crystal  space group  functional  energy relative to the composition-weighted average of MgF<sub>2</sub> and CdF<sub>2</sub> in their P42/mnm forms [meV atom⁻¹]
Mg<sub>3</sub>CdF<sub>8</sub>  Immm  PET-MAD-S 1.6 (machine-learned potential)  22.38